Simulation summary

TiV₂Ir [Ama2], (110) slab, film thickness 5.9 Å
functional: vdW-DF-C09
work function φ: 3.64 eV

Ru₂AuAl₃ [P4/mmm], (110) slab, film thickness 6.5 Å
functional: MS0
work function φ: 4.82 eV